platinum nickel palladium silicide Pt4NiPd3Si8 (Pm)
functional: DFT (PBEsol)
ΔE_f: -0.68 eV atom⁻¹

zirconium tin selenide ZrSnSe4 (P2/m), atomically thin sheet, 1 layer
functional: PET-OMat-S (machine-learned potential)
remark: doubtful: it includes the strain energy of another functional's geometry
ΔE_f: -0.80 eV atom⁻¹

hafnium nickel silicide HfNi2Si2 (I4/mmm)
functional: r2SCAN meta-GGA
ΔE_f: -0.77 eV atom⁻¹

cadmium zinc chloride CdZnCl4 (C2/m)
functional: MACE-MPA-0+D3(BJ) (machine-learned potential)
ΔE_f: -1.28 eV atom⁻¹

BiGe2SbTe5 (Cm)
functional: PET-MAD-S 1.6 (machine-learned potential)
ΔE_f: -0.08 eV atom⁻¹

Tl3VS4 (thallium vanadium sulfide) (I-43m)
functional: TPSS
remark: doubtful: it includes the strain energy of another functional's geometry
ΔE_f: -0.58 eV atom⁻¹

Rb2MgZnH6 (Fm-3m)
functional: DFT (PBE)
remark: doubtful: it includes the strain energy of another functional's geometry
ΔE_f: -0.10 eV atom⁻¹

CN3Nb2V2 (Cm)
functional: DFT (PBE)
ΔE_f: -0.87 eV atom⁻¹